Q: What does PBE give for HfCrN2 (P4/mmm)?
A: The average volume per atom is 11 Å³/atom.

Q: What does SevenNet-l3i5 (machine-learned potential) give for mercury zinc selenide (HgZnSe2) (No. 156) (+1% axial strain in the [0001] direction)?
A: The average volume per atom is 27 Å³/atom.

Q: What does SevenNet-l3i5+D3(BJ) (machine-learned potential) give for GeRu2Si (No. 4) (-3% equibiaxial strain in (001))?
A: The E_strain is 11.97 meV/atom and the ⟨σ∥⟩ (tension positive) is -5.404 GPa.

Task: estimate the revPBE result for double perovskite Ba2CaO6Os (+1.5% equibiaxial strain in (111)).
Answer: calculated Eg 0.0 eV